First-principles data

- amorphous SiO<sub>2</sub> with 4.1 OH/nm², reaction O-[C4H12NSi]* + MoOCl4 → O-MoCl4(O[C4H12NSi])* at a full inhibitor layer of bis(dimethylamino)dimethylsilane (bound by SiMe2(NMe2)2 + H* → SiC4H12N* + C2H7N; 2.1 per nm²), 1.45 nm² slab cell, gas phase at 10 Pa: transition-state theory on rev-vdW-DF2//r2SCAN+rVV10 (remark: not checked against measurements; its electronic state is in doubt; one patch of a glass that a learned potential made; the adsorbed precursor is ionized, so this holds only at about one per cell; the product can fall back, so it assumes a further step that takes 1 s; the slab has a lower form; with estimated vibrations) log10 of the net rate per site in s⁻¹ at 250 °C, ignoring competing reactions -15.6, log10 of the net rate per site in s⁻¹ at 400 °C, ignoring competing reactions -14.5, log10 of the net rate per site in s⁻¹ at 550 °C, ignoring competing reactions -14.4